With HSE06, we obtain for Au_Si in α-quartz SiO₂ (charge -2, spin 1/2, about C1 symmetry, nucleus: O with 2 Si at 1.59 to 1.64 Å, 4.73 Å from the atom with the most spin) a p contribution to the site's PAW-sphere spin magnetisation of 0.004 electrons.